DFT results

| Compound | Symmetry | Case | Functional | Formation energy E_f [eV] |
|---|---|---|---|---|
| Ru3V2 | #139 | neutral vacancy on the vanadium sublattice (v_V), 25-atom cell, V-rich | DFT (r2SCAN) | 2.14 |